{"compound": "Ba₂ZnMoO₆", "space_group": "Fm3̄m", "system": "substitutional lithium impurity at the zinc site, in the growth environment that most promotes this defect", "method": "r²SCAN with HSE06 band edges", "formation energy at the VBM for charge state -1 [eV]": 1.72}
{"compound": "Mg₃Hf₂ZrN₆(131)", "space_group": "C2/m", "system": "terminated by Mg₃Hf₂ZrN₆ over Mg₃Hf₂ZrN₆, from the bulk band edges", "method": "DFT (r2SCAN)", "electron affinity (EA) [eV]": 2.81}
{"compound": "Ti₃ZnC(111)", "space_group": "Pm3̄m", "system": "terminated by C over Ti₃Zn", "method": "DFT (r2SCAN)", "workfunction [eV]": 5.48}
{"compound": "TiSn₂O₄", "space_group": "P4₂/mbc", "system": "substitutional vanadium impurity at the titanium site", "method": "r²SCAN with HSE06 band edges", "(+/0) donor level above the valence band [eV]": 0.30, "(+/0) donor level below the conduction band [eV]": 1.65, "(0/-) acceptor level above the valence band [eV]": 0.89, "(0/-) acceptor level below the conduction band [eV]": 1.06}
{"compound": "MnAlSi", "space_group": "I4mm", "system": "substitutional antimony impurity at the silicon site, in the growth environment that most promotes this defect", "method": "r²SCAN with HSE06 band edges", "remark": "further charges may be stable", "ΔHf (EF = E_VBM + Eg/2) [eV]": 2.48}
{"compound": "Sr₂CrN₃", "space_group": "P1̄", "system": "substitutional phosphorus impurity at the nitrogen site, 2i site at (0.13, 0.35, 0.74), under the growth conditions most favorable for the defect", "method": "r²SCAN with HSE06 band edges", "ΔHf (EF = E_VBM + Eg/2) [eV]": 1.47}
{"compound": "SrGa₂As₂", "space_group": "P2/m", "system": "substitutional tin impurity at the arsenic site, 2n site at (0.26, 0.5, 0.53)", "method": "r²SCAN with HSE06 band edges", "(0/-) acceptor level above the valence band [eV]": 0.01, "(0/-) acceptor level below the conduction band [eV]": 0.81}
{"compound": "Mn3As", "space_group": "Cmcm", "system": "As and Mn on each other's sites, charge: 0", "method": "DFT (r2SCAN)", "formation energy of a close antisite pair [eV]": 2.47}
{"compound": "Y₄Ti₃GeO₁₄", "space_group": "R3̄m", "system": "substitutional magnesium impurity at the yttrium site, 3a (0, 0, 0)", "method": "r²SCAN with HSE06 band edges", "unpaired-spin count for q = +2": 1, "unpaired-spin count for q = +1": 0.00, "unpaired-spin count for q = 0": 1, "unpaired-spin count for q = -1": 0.00}
{"compound": "delafossite AgAlO₂", "space_group": "R3̄m", "system": "substitutional beryllium impurity at the aluminum site", "method": "r²SCAN with HSE06 band edges", "(0/-) acceptor level above the valence band [eV]": 0.16, "(0/-) acceptor level below the conduction band [eV]": 2.64}
{"compound": "ZrS(001)", "space_group": "I4₁md", "system": "terminated by Zr over S, from the bulk band edges", "method": "DFT (r2SCAN)", "electron affinity (EA) [eV]": 4.27}
{"compound": "ullmannite-type BiIrSe", "system": "substitutional oxygen impurity at the selenium site, in the growth environment that most promotes this defect", "method": "r²SCAN with HSE06 band edges", "ΔHf (EF = E_VBM + Eg/2) [eV]": 2.23}